Calculated properties

formula  symmetry  system  functional  result
Ge2Hf2NbTa  #71  -  SevenNet-l3i5 (machine-learned potential)  ΔH_f -0.59 eV per atom
RuTi3  #123  -  GGA-PBEsol  near-Fermi-level density of states (DOS, window half-width ≈ 0.2 eV) 1.263 states/eV per atom; average v_F 2.849 10⁵ m/s
Ge4Pt3Sr2Zn  #21  -  GGA-PBEsol  near-Fermi-level density of states (DOS, window half-width ≈ 0.4 eV) 0.420 states/eV per atom
Br2Cl4GeRb2  #139  neutral V_Cl defect, 36-site supercell  r2SCAN meta-GGA  net magnetic moment of the simulation cell (spin only) 1 μB; maximum local spin moment 0.227 μB
trigonal Se  -  Mn_Se defect, Mn doping level: 11.1%  SCAN0  net magnetic moment of the simulation cell (spin only) 3 μB; maximum local spin moment 3.833 μB
SSeW  #62  two-dimensional (2D) nanosheet, 1-layer-thick film  HSE06+D3(BJ)  electron effective mass 0.28 mₑ
Ga3V5  #69  neutral Vac_V defect (11-fold site), V-rich case, periodic cell with 32 atoms  PET-MAD-S 1.6 (machine-learned potential)  E_f 1.87 eV
C2V3  #63  -  GGA-PBEsol  cell volume per atom 9.5 Å3/atom